Calculated properties

MACE-MPA-0 (machine-learned potential) gives PtFeSi2 (space group No. 123) a cell volume per atom of 12.9 Å^3/atom.
HSE06 gives MgLaAuGa (space group F-43m) a B0 of 66 GPa.
PBEsol predicts that AgCoBa2C (space group No. 123) (at p = 6 GPa) has a calculated electronic band gap of 0.00 eV.
When unstrained ZnS (sphalerite, F-43m) is measured, the refractive index is 2.37 (at 589 nm, mineral). When unstrained ZnS (zincblende, F-43m) is measured, the electronic permittivity is 5. r²SCAN gives ZnS (zinc sulphide) (space group No. 156) (under +3.6% shear between [0001] and [1-100]) a lowest optical-branch frequency at the BZ center (negative for an imaginary mode) of 33.48 cm⁻¹, a direction-averaged optical dielectric constant of 5.414 and a static refractive index n(0) averaged over directions of 2.327.
r²SCAN gives V5Ni (space group P2/m) a cell volume per atom of 12.7 Å^3/atom.
PBEsol gives HgRb2Te (space group No. 225) a mh* (harmonic average over directions) of 0.619 m₀, an arithmetic mean of the Voigt and Reuss shear moduli of 9.02 GPa, a polycrystalline Young's modulus (Hill) of 22.68 GPa, a C11 of 22.96 GPa and a C12 of 11.81 GPa.
r²SCAN predicts that TiTa2Ge2Si4 (space group C222) has a formation energy per atom of -0.41 eV atom⁻¹.
HSE06 predicts that wurtzite cadmium telluride (ε_biax = +2% in the (11-20) plane) has a lattice strain perpendicular to the (11-20) planes of -1.780 %.
PBEsol predicts that Zn3HgSeTe3 (space group No. 25) has an arithmetic mean of the Voigt and Reuss shear moduli of 21.63 GPa, a polycrystalline Young's modulus (Hill) of 56.76 GPa, a Poisson's ratio νH in the Hill approximation of 0.312, a speed of sound (longitudinal, polycrystalline) of 3.518 km s⁻¹ and a vt (polycrystal) of 1.839 km s⁻¹.
MACE-MPA-0 (machine-learned potential) predicts that Cd4BeTe5 (space group R3m) has a cell volume per atom of 33.8 Å^3/atom.
In experiments on RuHfP (P-62m), a = 6.414, c = 3.753 Å (ordered Fe2P type). r²SCAN gives RuHfP (space group No. 189) a density of 11.55 g/cm^3, a ⟨dNN⟩ of 2.526 angstrom, an a of 6.394 angstrom, a lattice parameter c of 3.783 angstrom and a mean bond length between the Hf site and its 15 nearest neighbours of 2.965 angstrom.
rVV10 predicts that CrW2S4Se2 (space group No. 156) has a cell volume per atom of 19.4 Å^3/atom.
LDA gives ZrScN2 (space group No. 12) a density of states N(E) averaged over approximately EF ± 0.4 eV of 0.231 states/eV per atom.
evGW0@r²SCAN gives IrSbSe (space group No. 198) (with the lattice vectors of IrSbS) a calculated electronic band gap of 1.34 eV.
PBEsol gives AlBa2AsO6 (space group No. 225) a cell volume per atom of 11.7 Å^3/atom.
HSE06 predicts that InZn2CoMg2 (space group No. 12) (remark: without LO-TO splitting) has a maximum zone-center phonon frequency (no LO-TO splitting) of 282 cm⁻¹.
LDA predicts that HgCd2Se2Te (space group No. 8) has a cell volume per atom of 29.6 Å^3/atom.
HSE06 predicts that SnVS2Se2 (space group No. 164) has a magnetization M of 0.17 Bohr magnetons per atom.
r²SCAN+D3(BJ) predicts that Zn3Mg2Se4Te (space group No. 160) has an effective mass of electrons of 0.15 m₀.
r²SCAN predicts that SrCaTi2O6 (space group R3) has a cell volume per atom of 12.6 Å^3/atom.
r²SCAN predicts that ZnHgMg2S4 (space group No. 160) has a formation energy per atom of -1.11 eV atom⁻¹.
PBEsol gives SiWCN (space group No. 156) (remark: doubtful) an electrical resistivity at 300 K of 82.7 μΩ-cm.
PBEsol predicts that IrKSe2 (space group No. 160) has an effective mass of electrons of 0.33 m₀.
PBEsol gives Al2NbNi (space group No. 123) a B0 of 159 GPa.
r²SCAN+D3(BJ) predicts that 2H-niobium diselenide ((0001)-plane biaxial strain: +4.5%, cell clamped out of plane) has a density of states N(E) averaged over approximately EF ± 0.2 eV of 1.076 states/eV per atom, a strain energy of 52.90 meV per atom and a mean biaxial stress (tension positive) of 7.584 GPa.
SevenNet-0 (machine-learned potential) predicts that Co2FeAl (space group Fm-3m) (+0.75% uniaxial strain along [111]) has a strain energy of 0.472 meV per atom and a uniaxial stress (tension positive) of 1.723 GPa.
PBEsol gives PdFeMn2 (space group No. 25) (at p = 4 GPa) (remark: doubtful; without LO-TO splitting) a maximum zone-center phonon frequency (no LO-TO splitting) of 297 cm⁻¹.
HSE12s gives InCu2 (space group No. 15) (ε_biax = +2.4% in the (010) plane) a cell volume per atom of 15.8 Å^3/atom.
rMGGAC gives MgCaS2 (space group No. 123) an effective mass of electrons of 0.36 m₀.
LDA gives AlVO4 (aluminium vanadate) (space group No. 216) (ε_biax = +2% in the (001) plane) a strain energy of 3.541 meV per atom and a mean biaxial stress (tension positive) of 1.384 GPa.
LDA predicts that Ge2SnTe4 (space group No. 12) (remark: doubtful: it includes the strain energy of another functional's geometry) has a formation energy per atom of -0.08 eV atom⁻¹.
PET-OMat-S (machine-learned potential) predicts that AlSc2Y2N5 (space group No. 71) has an arithmetic mean of the Voigt and Reuss shear moduli of 117.6 GPa, a polycrystalline Young's modulus (Hill) of 286.9 GPa, a Poisson's ratio νH in the Hill approximation of 0.220, a speed of sound (longitudinal, polycrystalline) of 8.188 km s⁻¹, a vt (polycrystal) of 4.907 km s⁻¹ and a Debye temperature from elastic constants of 698.3 K.